First-principles data

r2SCAN+rVV10 run on unsupported (001) nanosheet of 5 cation layers taken from the θ polymorph of Al₂O₃ (C2/m), indexed on a 11.8 × 2.9 × 5.6 Å cell, bare (remark: not checked against measurements) finished: separation of cation layers 2 and 3 (layer 1 at the face with the higher vacuum level) = 2.883 Å